Computed values

r2SCAN+rVV10 gives a (110) film of Cs2PtBr6 (about 8 Å thick, with H for the outermost Br) an E_vac − E_VBM of 5.70 eV. HSE06 hybrid DFT predicts that a (010)-oriented slab of CdHg2Te3 (approx. thickness: 14 Å, orientation: {110} (parent cubic basis), substitution: S for outermost Te) has an E_vac − E_VBM of 5.70 eV. rev-vdW-DF2 gives the (11-20) surface of Pb2SSe (space group R-3m) (4.3 Å film) an E_vac − E_VBM of 4.94 eV. HSE06@PBE predicts that Sn3Ge3SeS2Te3(010) surface (space group #8) (thickness t = 12.4 Å) has an E_vac − E_VBM of 4.87 eV. r2SCAN meta-GGA predicts that the (110) surface of SnGeSe2 (space group Cmc21) (12.5 Å film) has an E_vac − E_VBM of 4.89 eV. DFT-LDA predicts that 9R-ZnS(11-20) surface (space group #160) (thickness t = 7.5 Å) has an E_vac − E_VBM of 6.30 eV. Measurements on ZnS (phase not stated) find an ionisation energy of 7.5 eV. rVV10 predicts that In2CS(11-20) surface (space group #156) (thickness t = 7.6 Å) has an E_vac − E_VBM of 5.10 eV. PBE0@PBE gives rh-In2O3(0001) surface (thickness t = 7.3 Å) an E_vac − E_VBM of 8.29 eV. In experiments on In2O3 (Ia-3), the ionisation energy is 8.15 eV. HSE06@PBE predicts that fluorite SrF2(110) surface (space group #225) (thickness t = 8.0 Å) has an E_vac − E_VBM of 8.35 eV. Measurements on SrF2 (Fm-3m) find an ionisation energy of 10.96 eV (printed as work function, counted from valence band top). HSE06@PBE gives Be2CdZnTe3Se(010) surface (space group #8) (thickness t = 8.2 Å) an E_vac − E_VBM of 5.96 eV. PBE+D3(BJ) gives a sheet of ZnBi2Se4 (space group R-3m) (2 layers) an E_vac − E_VBM of 5.28 eV. DFT (PBEsol) predicts that Pb4SnSe5(100) surface (space group #139) (thickness t = 4.3 Å) has an E_vac − E_VBM of 4.67 eV. HSE06 hybrid DFT predicts that a freestanding sheet of GeSSe (space group #156) (number of layers: 1) (remark: doubtful) has an E_vac − E_VBM of 6.51 eV. DFT (PBEsol) predicts that a (11-20)-oriented surface of greenockite (CdS) (thickness t = 8.3 Å) has an E_vac − E_VBM of 6.13 eV. In experiments on CdS (P63mc), the ionisation energy is 7.21 eV. HSE06@PBE predicts that a freestanding sheet of InSe (space group #160) (3L) has an E_vac − E_VBM of 5.81 eV. DFT-LDA predicts that YN(001) surface (space group #225) (thickness t = 12.1 Å) has an E_vac − E_VBM of 3.48 eV.